Calculated properties

| Compound | Space group | Case | Method | Theoretical largest eigenvalue gap in the neighborhood of the Fermi level [eV] | Theoretical HOMO-LUMO gap [eV] |
|---|---|---|---|---|---|
| In4Ga2PAs5 | Pmm2 | neutral In-site vacancy (site 1 of 4), 24-atom simulation cell | HSE06 hybrid DFT | 0.421 | 0.000 |
| NaAgIn2Te4 | I-42m | Hg substituting for In, 1 in 8 | r2SCAN meta-GGA | 0.625 | 0.000 |